First-principles data

Q: What does HSE06 give for tetragonal Y₃Ru₂Al (P4/mmm, No. 123)?
A: The wavenumber of the lowest-lying optical phonon at the Brillouin zone centre (negative if imaginary) is 80.07 cm⁻¹.

Q: What does PET-OMAD-S (machine-learned potential) give for monoclinic HfSn₂NbS₈ (C2/m, No. 12)?
A: The wavenumber of the lowest-lying optical phonon at the Brillouin zone centre (negative if imaginary) is 19.17 cm⁻¹.

Task: estimate the MACE-MPA-0 (machine-learned potential) result for trigonal Pb₃TaTi₂O₉ (P3̄m1, No. 164).
Answer: wavenumber of the lowest-lying optical phonon at the Brillouin zone centre (negative if imaginary) -75.26 cm⁻¹

Task: estimate the MACE-MPA-0 (machine-learned potential) result for orthorhombic CuCoSnSe₄ (Imma, No. 74).
Answer: wavenumber of the lowest-lying optical phonon at the Brillouin zone centre (negative if imaginary) 46.75 cm⁻¹

Task: estimate the PET-OMat-S (machine-learned potential) result for Fe4Al3Ge (P4/mmm).
Answer: wavenumber of the lowest-lying optical phonon at the Brillouin zone centre (negative if imaginary) 115.2 cm⁻¹

Task: estimate the PET-OMat-S (machine-learned potential) result for monoclinic CoFe₈Pt₃ (P2/m, No. 10).
Answer: wavenumber of the lowest-lying optical phonon at the Brillouin zone centre (negative if imaginary) 33.08 cm⁻¹

Task: estimate the PET-OMat-S (machine-learned potential) result for monoclinic W₄CuAgGa₂ (Pm, No. 6).
Answer: wavenumber of the lowest-lying optical phonon at the Brillouin zone centre (negative if imaginary) 40.66 cm⁻¹

Task: estimate the r2SCAN+D3(BJ) result for orthorhombic CF₃I (Cmce, No. 64).
Answer: wavenumber of the lowest-lying optical phonon at the Brillouin zone centre (negative if imaginary) 11.17 cm⁻¹

Task: estimate the PET-MAD-S 1.6 (machine-learned potential) result for triclinic Ga₆PAs₂Sb₃ (P1, No. 1).
Answer: wavenumber of the lowest-lying optical phonon at the Brillouin zone centre (negative if imaginary) 48.26 cm⁻¹

Task: estimate the MACE-MPA-0 (machine-learned potential) result for tetragonal Au₅GaP (P4/mmm, No. 123).
Answer: wavenumber of the lowest-lying optical phonon at the Brillouin zone centre (negative if imaginary) 23.69 cm⁻¹

Task: estimate the PBEsol result for hexagonal Ru₂Ge (P6̄2m, No. 189).
Answer: wavenumber of the lowest-lying optical phonon at the Brillouin zone centre (negative if imaginary) 61.65 cm⁻¹

Q: What does SevenNet-0 (machine-learned potential) give for orthorhombic MgVO₃ (Cmcm, No. 63)?
A: The wavenumber of the lowest-lying optical phonon at the Brillouin zone centre (negative if imaginary) is 79.35 cm⁻¹.